{"compound": "MoW2Si6", "space_group": "C222", "system": "-1% uniaxial strain parallel to [001]", "method": "PBE", "lattice constant a [Å]": 4.626, "lattice constant b [Å]": 8.021, "lattice constant c [Å]": 6.566, "density [g/cm³]": 8.617, "mean distance to the nearest neighbour [Å]": 2.555, "shortest distance from Mo to its first shell of neighbours [Å]": 2.564}
{"compound": "Ta2NbN3", "space_group": "Cm", "system": "-1% biaxial strain in the (001) plane", "method": "PBEsol", "lattice constant a [Å]": 7.581, "lattice constant b [Å]": 2.899, "lattice constant c [Å]": 5.858, "density [g/cm³]": 13.09, "mean distance to the nearest neighbour [Å]": 2.194, "shortest distance from Ta to its first shell of neighbours [Å]": 2.191}
{"compound": "Ga4AsN3", "space_group": "P-43m", "method": "PBE", "lattice constant a [Å]": 4.860, "density [g/cm³]": 5.725, "mean distance to the nearest neighbour [Å]": 2.079}
{"compound": "vysotskite (PdS)", "space_group": "P42/m", "measured": "a = 6.429, c = 6.611 Å (tetragonal, single crystal, X-ray diffraction), density = 6.6 g/cm³ (298 K)", "method": "PBE", "lattice constant a [Å]": 6.508, "lattice constant c [Å]": 6.666, "density [g/cm³]": 6.515, "mean distance to the nearest neighbour [Å]": 2.347, "shortest distance from Pd to another atom [Å]": 2.336}
{"compound": "BiMn", "space_group": "P63/mmc", "measured": "a = 4.26, c = 6.08 Å (NiAs type); BiMn (NiAs type, P63/mmc): density = 9040 kg/m³", "method": "LDA", "lattice constant a [Å]": 4.134, "lattice constant c [Å]": 5.502, "density [g/cm³]": 10.77, "mean distance to the nearest neighbour [Å]": 2.753, "shortest distance from Mn to its first shell of neighbours [Å]": 2.751, "longest distance from Mn to its first shell of neighbours [Å]": 2.755}
{"compound": "Zr2PbSrO6", "space_group": "I-42m", "system": "(001) in-plane biaxial strain of -1.5%", "method": "PBEsol", "lattice constant a [Å]": 5.667, "lattice constant c [Å]": 8.427, "density [g/cm³]": 7.036, "mean distance to the nearest neighbour [Å]": 2.178, "shortest distance from Sr to its first shell of neighbours [Å]": 2.550, "longest distance from Sr to its first shell of neighbours [Å]": 2.833}
{"compound": "ordered Cu2Sb0.5As0.5", "space_group": "P4mm", "system": "(001) in-plane biaxial strain of +0.75%", "method": "PBE", "lattice constant a [Å]": 3.963, "lattice constant c [Å]": 6.000, "density [g/cm³]": 7.945, "mean distance to the nearest neighbour [Å]": 2.546, "shortest distance from Cu to its first shell of neighbours [Å]": 2.534, "longest distance from Cu to its first shell of neighbours [Å]": 2.804}
{"compound": "Ti11MgSi8", "space_group": "P4/m", "system": "(001) in-plane biaxial strain of -0.8%", "method": "PBE", "lattice constant a [Å]": 6.655, "lattice constant c [Å]": 6.918, "density [g/cm³]": 4.203, "mean distance to the nearest neighbour [Å]": 2.499, "shortest distance from Si to its first shell of neighbours [Å]": 2.359, "longest distance from Si to its first shell of neighbours [Å]": 2.689}